DFT results

Q: What does r2SCAN give for rutile GeO2 (001) (P42/mnm, tetragonal) (thickness t = 7.3 Å)?
A: The ionization potential is 7.32 eV.

Q: What does r2SCAN give for rhombohedral ordered Mg0.5Zn0.5Se (10-10) (R-3m, rhombohedral) (thickness t = 5.5 Å)?
A: The ionization potential is 5.23 eV.